Computed values

Q: What does r2SCAN give for orthorhombic Ca<sub>2</sub>Pd<sub>5</sub>Ga<sub>4</sub> [Fmmm, no. 69]?
A: The bulk modulus is 96 GPa.

Task: estimate the r2SCAN result for hexagonal TlGa<sub>3</sub>Mo<sub>3</sub>O<sub>11</sub> [P6<sub>3</sub>mc, no. 186].
Answer: bulk modulus 182 GPa

Q: What does r2SCAN give for RhIn3 [P42/mnm]?
A: The bulk modulus is 88 GPa.

Task: estimate the r2SCAN result for tetragonal Sr<sub>16</sub>AuTi<sub>6</sub>TaO<sub>32</sub> [P4/mmm, no. 123].
Answer: bulk modulus 135 GPa

Task: estimate the LDA result for orthorhombic TaIr<sub>2</sub> [Pnma, no. 62].
Answer: bulk modulus 341 GPa

Task: estimate the r2SCAN result for tetragonal NaYNiGa<sub>3</sub> [I-4m2, no. 119].
Answer: bulk modulus 52 GPa

Task: estimate the PBEsol result for rhombohedral Rh<sub>5</sub>Pd<sub>2</sub> [R-3m, no. 166].
Answer: bulk modulus 266 GPa

Q: What does r2SCAN give for rhombohedral LiNi<sub>16</sub>Si<sub>24</sub>Te<sub>8</sub> [R-3m, no. 166]?
A: The bulk modulus is 49 GPa.

Q: What does r2SCAN give for monoclinic Cr<sub>7</sub>Se<sub>12</sub> [C2/m, no. 12]?
A: The bulk modulus is 45 GPa.

Q: What does r²SCAN+rVV10 give for monoclinic Re<sub>2</sub>TcI<sub>9</sub> [P2<sub>1</sub>/m, no. 11]?
A: The bulk modulus is 14 GPa.

Task: estimate the r2SCAN result for orthorhombic Zr<sub>5</sub>Pd<sub>6</sub>Sn<sub>9</sub> [Pnna, no. 52].
Answer: bulk modulus 108 GPa

Q: What does r²SCAN+rVV10 give for orthorhombic InAsO<sub>4</sub> (indium orthoarsenate) [Cmcm, no. 63]?
A: The bulk modulus is 85 GPa.